| compound | case | method | remark | adsorption energy of the intact molecule, negative when bound [eV] |
|---|---|---|---|---|
| amorphous HfO2 with 6.7 OH per nm² | bis(cyclopentadienyl)dimethylhafnium adsorbed on a full inhibitor layer of bis(dimethylamino)dimethylsilane (bound by SiMe2(NMe2)2 + H* → SiC4H12N* + C2H7N; 1.7 per nm²), 1.19 nm² cell | HSE06-D3(BJ)//r²SCAN+rVV10 | not checked against measurements; one patch of a glass that a learned potential made | -0.74 |
| amorphous SiO2 with 4.1 OH per nm² | methanesulfonic acid adsorbed, 1.45 nm² cell | ωB97M-V//r²SCAN+rVV10 | not checked against measurements; one patch of a glass that a learned potential made; the slab has a lower form | -1.25 |
| amorphous Al2O3 with 7.2 OH per nm² | tetrakis(dimethylamido)hafnium adsorbed on a full inhibitor layer of (dimethylamino)trimethylsilane (bound by SiMe3(NMe2) + H* → SiC3H9* + C2H7N; 2.7 per nm²), less one molecule per cell,, 1.11 nm² cell | rev-vdW-DF2//r²SCAN+rVV10 | not checked against measurements; one patch of a glass that a learned potential made; the slab has a lower form | -0.91 |
| amorphous Si3N4 with 4.3 NH2 and 4.3 NH per nm², carrying the product of N-H* + RuCp2 → N-Ru(C5H5)* + CpH | H2 adsorbed, 1.16 nm² supercell | ωB97M-V//r²SCAN+rVV10 | not checked against measurements; one patch of a glass that a learned potential made; the reference surface relaxed to a lower form; the slab has a lower form | -0.11 |